Simulation summary

GGA-PBEsol gives the point defect Ti_Ta (next to 2 Mo, 2 Ta and 4 W) in Ta-W-Mo compound Ta₃W₃Mo₂ in No. 38 (1-in-12 replacement) a density of states within about 0.4 eV of the Fermi level of 0.627 states/eV per atom. r²SCAN predicts that the point defect Mn_Sb× in CrMnRuSb (chromium manganese ruthenium antimonide) in No. 216 (supercell of 32 atoms) has a density of states within about 0.4 eV of the Fermi level of 0.383 states/eV per atom, a spin polarisation near the Fermi level of 73.43 %, a net spin moment of the cell of 66.02 μB and a largest spin moment on one atom of 4.120 μB. MS1 gives the Cr-Pd-Rh compound Cr₁₂Pd₃Rh in No. 202 a density of states within about 0.4 eV of the Fermi level of 1.276 states/eV per atom and an energy of mixing from Cr3Rh and Cr3Pd in the Pm-3n structure of 0.825 meV/atom. GGA-PBEsol predicts that the point defect Hg_Al (next to 9 Al and 3 Pt) in Pt-Cu-Al compound PtCu₃Al₃ in No. 160 (1-in-12 replacement) has a density of states within about 0.4 eV of the Fermi level of 0.352 states/eV per atom. GGA-PBEsol gives the point defect v_N× (next to 6 V) in Zr₄V₂C₃N₃ in No. 156 (supercell of 36 atoms) a density of states within about 0.4 eV of the Fermi level of 0.471 states/eV per atom, a net spin moment of the cell of 0.000 μB and a largest spin moment on one atom of 0.000 μB. r2SCAN+SOC predicts that the point defect V_Ga× (site 3 of 3) in Hf-Rh-Ga compound HfRh₄Ga₃ in No. 123 (supercell of 32 atoms) has a density of states within about 0.4 eV of the Fermi level of 0.280 states/eV per atom. HSE gives a neutral La vacancy (12-fold site) in La3Pt4Zn4 in C2/m (33-atom cell) a density of states within about 0.4 eV of the Fermi level of 0.404 states/eV per atom. HSE gives FeRu3Zn12 in Amm2 a density of states within about 0.4 eV of the Fermi level of 0.146 states/eV per atom, a spin polarisation near the Fermi level of 29.60 % and a largest spin moment on one atom of 2.638 μB. r²SCAN gives the point defect V_W× (site 2 of 2) in W-Pt compound W₃Pt₁₁ in No. 6 (supercell of 28 atoms) a density of states within about 0.4 eV of the Fermi level of 0.732 states/eV per atom. HSE predicts that Cr₄InGeC₂ in No. 187 has a density of states within about 0.4 eV of the Fermi level of 0.484 states/eV per atom. vdW-DF-C09 predicts that a vanadium atom occupying a Ti lattice site in Ti-Mn-Ga compound TiMnGa₄ in No. 123 (1-in-4 replacement) (remark: doubtful: the result may owe much to the strain of another method's geometry) has a density of states within about 0.4 eV of the Fermi level of 0.392 states/eV per atom. GGA-PBEsol gives Sc₃SiSe₂ in No. 71 a density of states within about 0.4 eV of the Fermi level of 0.339 states/eV per atom, a shear modulus (Hill average) of 55.74 GPa, a Young's modulus (Hill average) of 137.7 GPa and a Poisson's ratio (Hill average) of 0.235. r²SCAN predicts that a neutral Si vacancy (next to 3 Si and 1 Sn) in Sn4GeSi3 in R3m (32-atom cell) (remark: doubtful: the average over energy may be far from the value at the Fermi level itself, and can even change the other way) has a density of states within about 0.4 eV of the Fermi level of 0.238 states/eV per atom. BEEF-vdW gives the point defect Ni_U× in U-Ni-Al compound UNi₂Al₃ in No. 65 (supercell of 36 atoms) a density of states within about 0.4 eV of the Fermi level of 0.977 states/eV per atom, a spin polarisation near the Fermi level of 9.91 %, a net spin moment of the cell of 2.049 μB and a largest spin moment on one atom of 2.070 μB. HISS predicts that the Ta-W compound TaW₇ in No. 115 has a density of states within about 0.4 eV of the Fermi level of 0.398 states/eV per atom. HSE12s gives Au5Ag in P-6m2 a density of states within about 0.4 eV of the Fermi level of 0.242 states/eV per atom. r2SCAN+SOC predicts that a neutral Ga vacancy (next to 2 Ga and 8 Nb) in Nb10Ga3Sn3 in P1 (32-atom cell) has a density of states within about 0.4 eV of the Fermi level of 0.627 states/eV per atom. SCAN+rVV10 predicts that WSnS₄ (tungsten tin sulfide) in No. 12 has a density of states within about 0.4 eV of the Fermi level of 0.325 states/eV per atom. r²SCAN gives the point defect Pd_Au× in Pd-Au-Bi compound Pd₂AuBi₄ in No. 166 (supercell of 28 atoms) a density of states within about 0.4 eV of the Fermi level of 0.437 states/eV per atom. r²SCAN gives Ti₃Si₂Ge₄ in No. 5 a density of states within about 0.4 eV of the Fermi level of 0.407 states/eV per atom and an energy of mixing from TiSi2 and TiGe2 in the P6222 structure of 20.55 meV/atom. r²SCAN gives the Nb-Fe-Cu compound Nb₃FeCu in No. 69 a density of states within about 0.4 eV of the Fermi level of 1.039 states/eV per atom. HSE gives YRu2Zn2C in P4/mmm a density of states within about 0.4 eV of the Fermi level of 0.333 states/eV per atom, a shear modulus (Hill average) of 93.74 GPa, a Young's modulus (Hill average) of 237.4 GPa, an elastic constant C11 of 385.7 GPa, an elastic constant C12 of 99.68 GPa and an elastic constant C13 of 88.24 GPa. r2SCAN+SOC predicts that the point defect Ca_Sr in Sr-Ir-Cu-Ga compound Sr₂Ir₃CuGa₄ in No. 115 (x_Ca = 10%) has a density of states within about 0.4 eV of the Fermi level of 0.439 states/eV per atom. rev-vdW-DF2 gives the point defect V_Ti× in Mg-Ti-Cu compound MgTiCu₄ in No. 216 (supercell of 24 atoms) a density of states within about 0.4 eV of the Fermi level of 0.671 states/eV per atom. r²SCAN predicts that the Hf-Ti-In compound HfTi₅In₆ in No. 71 has a density of states within about 0.4 eV of the Fermi level of 0.732 states/eV per atom. GGA-PBEsol gives Au substituting for Ru in RuO2 in Pa-3 (1 in 16) a density of states within about 0.4 eV of the Fermi level of 0.500 states/eV per atom. GGA-PBEsol gives HfTi₃C₂N₂ in No. 123 a density of states within about 0.4 eV of the Fermi level of 0.307 states/eV per atom. r2SCAN+SOC predicts that Mg₆La₂Si₃ (magnesium lanthanum silicide) in No. 157 has a density of states within about 0.4 eV of the Fermi level of 0.192 states/eV per atom. mBEEF predicts that the point defect v_V× (site 1 of 3) in V-Cr compound V₅Cr in No. 65 (supercell of 24 atoms) has a density of states within about 0.4 eV of the Fermi level of 1.396 states/eV per atom. GGA-PBEsol gives Mg₂Cr₂Fe₄B₇C in No. 69 (closely spaced dopants) a density of states within about 0.4 eV of the Fermi level of 0.520 states/eV per atom, a spin polarisation near the Fermi level of -6.86 %, a net spin moment of the cell of 8.326 μB, a largest spin moment on one atom of 1.056 μB and an interaction energy of the pair (negative for attraction) of 0.470 eV. GGA-PBEsol gives Zn substituting for Cd (site 3 of 3) in CuCd6InO8 in P-42m (1 in 12) a density of states within about 0.4 eV of the Fermi level of 0.232 states/eV per atom, a spin polarisation near the Fermi level of -39.31 %, a net spin moment of the cell of 0.863 μB and a largest spin moment on one atom of 0.305 μB. r²SCAN gives a neutral Pd-on-Ta antisite in HfTaPd6 in P63/mmc (48-atom cell) a density of states within about 0.4 eV of the Fermi level of 0.264 states/eV per atom.